compound	symmetry	case	method	remark	hole mass (harmonic mean over directions) [m_e]
YGaN2	Pmc21	on the lattice of InGaN2	DFT (PBEsol)	doubtful	2.598
Hf2S3Se	P3m1	-	PBE+D3(BJ)	-	0.298